| formula | symmetry | functional | energy of mixing from K2Te and Na2Te in the Fm-3m structure [meV/atom] |
|---|---|---|---|
| cubic NaKTe | F4̄3m | PET-MAD-S 1.6+D3(BJ) (machine-learned potential) | 47.88 |